DFT results

| Compound | Space group | Case | Theory | Remark | Defect formation energy [eV] |
|---|---|---|---|---|---|
| TaWS4 | P-6m2 | neutral S vacancy (next to 3 W), 24-atom cell, from the pure elements | optB88-vdW | doubtful: it includes the strain energy of another functional's geometry | 3.84 |
| Nb3CN2 | Amm2 | neutral C vacancy, 30-atom cell, from the pure elements | r²SCAN | - | 1.68 |
| GaIn₃Se₄ | P3m1 | V_Se× (site 3 of 4), 32-atom supercell, referenced to the pure elements | PBE+D3(BJ) | - | 2.15 |
| LaSbTe | P4/nmm | Teᵢ×, 24-atom supercell, referenced to the pure elements | PET-OMat-S (machine-learned potential) | - | 3.77 |
| Co4GeSi3 | R3 | neutral H interstitial, 32-atom cell, from the pure elements | PBEsol | - | 0.57 |
| SnHfS₂Se₂ | Pm | Hfᵢ×, 24-atom supercell, referenced to the pure elements | revPBE | doubtful: it includes the strain energy of another functional's geometry | -2.36 |
| Cr3Si-type AlMo₃ | - | Cᵢ×, 32-atom cell, Mo-rich growth conditions | PBEsol | - | 2.64 |
| SnGeSSe | R3m | V_Ge×, 28-atom supercell, referenced to the pure elements | r²SCAN | - | 0.29 |
| HgCdTe₂ | P3m1 | Hᵢ×, 36-atom supercell, referenced to the pure elements | PET-OMat-S (machine-learned potential) | doubtful | 0.80 |
| WHfO₄ | P2₁ | V_O× (site 3 of 4), 24-atom supercell, referenced to the pure elements | PBEsol | - | 5.30 |
| Ir₂P | Fm3̄m | V_Ir×, 24-atom cell, P-rich growth conditions | PBE | - | 0.69 |
| In6PAs5 | P1 | neutral P-on-As antisite (site 1 of 5), 24-atom cell, from the pure elements | PET-OMat-S (machine-learned potential) | - | 0.05 |